Calculated properties

Q: What does PET-OMAD-S (machine-learned potential) give for RbTaSI2Cl2 (C2)?
A: The Debye temperature from elastic wave velocities is 113.2 K.